First-principles data

Compound & Symmetry & Case & Method & Remark & Calculated band gap [eV] \\
\hline
GeSiS$_3$ & P2$_1$/c, No. 14 & - & HISS & - & 3.20 \\
CuMgS$_2$ & P3m1, No. 156 & - & DFT (PBEsol) & - & 0.00 \\
AgScTe$_2$ & P2/m, No. 10 & - & HSE06 hybrid DFT & - & 1.11 \\
Zn$_5$AuPdMg & C2/m, No. 12 & - & HSE12s+SOC & - & 0.00 \\
Cs$_3$HoY$_2$Se$_6$ & C2/m, No. 12 & - & HSE06 hybrid DFT & doubtful & 2.59 \\
Mg2MnI3Br3 & P1 & - & GW (G0W0 from r2SCAN) & - & 4.99 \\
SrPdP & I41md & (100) surface, 8.4 Å film & MS1 & - & 0.00 \\
ordered Hf$_{0.8}$Zr$_{0.2}$Co(110) surface & P4/mmm, No. 123 & t$_{film}$ = 4.4 Å & HSE06 hybrid DFT & - & 0.00 \\
AuCs$_5$As$_2$(11-20) surface & R-3m, No. 166 & t$_{film}$ = 15.3 Å & HSE06 hybrid DFT & - & 0.52 \\
AlCuV & - & (001) film, around 8 Å in thickness & DFT-LDA & - & 0.00 \\
Sc2NO & C2/c & (001) surface, 11.1 Å film & HSE06 hybrid DFT & - & 0.00 \\
Pd3AuBi2Sb6 & R-3 & (0001) surface, 3.7 Å film & HSE06 hybrid DFT & - & 0.00 \\